Calculated properties

compound, case, method, remark, thermochemical threshold energy at 0 K [eV]
the gas-phase dissociative ionization e⁻ + Ti(NHtBu)(OMe)3 → Ti(NHtBu)(OMe)2⁺ + OCH3 + 2 e⁻, -, ωB97M-V//ωB97X-D3(BJ), not checked against measurements, 10.27
gas-phase dissociative ionization e⁻ + Mo(vtms)(CO)5 → Mo(vtms)(CO)4 + CO⁺ + 2 e⁻, vtms: vinyltrimethylsilane, ωB97M-V//ωB97X-D3(BJ), not checked against measurements; a structure keeps a stray imaginary mode, 15.42